Calculated properties

Compound & System & Method & Remark & Result \\
\hline
bare RuAl(110) & surface Al atom (bonded to 6 Ru and 3 Al, and to Cl of the adsorbate; level with the adsorbate-free surface's top heavy atom; one of 3 alike) beside reacted SiMeCl3 (split into CH3Si (on Al and Ru) and 3 × Cl (on Al and Ru)), coverage 1.00 per nm² & r2SCAN ΔSCF on r2SCAN+rVV10 geometries & its lab check passed, but had no case like this; other products may be lower & core-level Al 2p3/2 binding-energy shift (relative to the substrate's own line) 0.63 eV; initial-state part of the Al 2p3/2 shift (relative to the substrate's own line) 0.76 eV; final-state (screening) part of the Al 2p3/2 shift (relative to the substrate's own line) -0.13 eV \\
amorphous Al2O3 with 7.2 F per nm² & Al atom (bonded to 3 Cl, and to F of the surface) of intact adsorbed AlCl3, coverage 0.90 per nm² & r2SCAN ΔSCF on r2SCAN+rVV10 geometries & not checked against measurements; one small patch, and a learned potential made the glass; the surface is metastable, as it has a lower form; a bond of the surface opens & core-level Al 2p3/2 binding-energy shift (relative to Al bonded to 3 Cl in gaseous AlCl3) -0.91 eV; initial-state part of the Al 2p3/2 shift (relative to Al bonded to 3 Cl in gaseous AlCl3) -0.17 eV; final-state (screening) part of the Al 2p3/2 shift (relative to Al bonded to 3 Cl in gaseous AlCl3) -0.74 eV \\
AlN(0001), with three F for every four top Al atoms & surface Al atom (bonded to 3 N, and to Cl of the adsorbate; 1.7 Å below the adsorbate-free surface's top heavy atom) beside reacted AlMe2Cl (split into C2H6Al (on Al and F) and Cl (on Al)), coverage 1.00 per nm² & r2SCAN ΔSCF on r2SCAN+rVV10 geometries & its lab check passed, but had no case like this; the slab has an unscreened polarization field; the slab's own field lowers the top's lines by roughly 0.55 eV against the substrate's; other products may be lower & core-level Al 2p3/2 binding-energy shift (relative to the substrate's own line) -0.12 eV; initial-state part of the Al 2p3/2 shift (relative to the substrate's own line) -0.26 eV \\
dimerized Si(100) (2×1) with a monolayer of H, one on each dimer atom & Al atom (bonded to H and 3 Cl) of intact adsorbed AlCl3, areal coverage of 0.85 per square nanometer & PBEsol ΔSCF on r2SCAN+rVV10 geometries & not checked against measurements & core-level Al 2p3/2 binding-energy shift (relative to Al bonded to 3 Cl in gaseous AlCl3) -2.84 eV \\
α-cristobalite SiO2(101) with 4.9 single silanols per nm² & Al atom (in C3H9Al; bonded to 3 C, and to O of the surface) of the adsorbed product of the step O-SiMe3* + Al2Me6 → O-Al2Me5* + SiMe4 (earlier: SiMe3(NMe2) binds at O-H and loses NMe2 as HNMe2), coverage 0.61 per nm² & HSE06 ΔSCF on r2SCAN+rVV10 geometries & not checked against measurements; the product may have lower forms & core-level Al 2p3/2 binding-energy shift (relative to Al bonded to 4 C in gaseous Al2Me6) -0.13 eV \\
HfO$_{2}$($\bar{1}$11) (monoclinic, clean surface) & Al atom (bonded to 2 C and Cl, and to O of the surface) of intact adsorbed AlMe2Cl, areal coverage of 0.76 per square nanometer & PBEsol ΔSCF on r2SCAN+rVV10 geometries & not checked against measurements & core-level Al 2p3/2 binding-energy shift (relative to Al bonded to 2 C and Cl in gaseous AlMe2Cl) -2.04 eV \\
clean (110)-oriented NiAl surface & surface Al atom (bonded to 6 Ni and 2 Al, and to N of the adsorbate; 0.4 Å above the adsorbate-free surface's top heavy atom; one of 2 alike) beside intact adsorbed Ti(NMe2)4, areal coverage of 1.08 per square nanometer & PBEsol ΔSCF on r2SCAN+rVV10 geometries & its lab check passed, but had no case like this & core-level Al 2p3/2 binding-energy shift (relative to the substrate's own line) 0.18 eV \\
amorphous Si$_{3}$N$_{4}$ surface with 4.3 NH$_{2}$ and 4.3 NH groups per nm² & Al atom (bonded to 3 C, and to N of the surface) of intact adsorbed AlEt3, areal coverage of 0.86 per square nanometer & PBEsol ΔSCF on r2SCAN+rVV10 geometries & not checked against measurements; one small patch, and a learned potential made the glass; the surface is metastable, as it has a lower form & core-level Al 2p3/2 binding-energy shift (relative to Al bonded to 3 C in gaseous AlEt3) -3.22 eV \\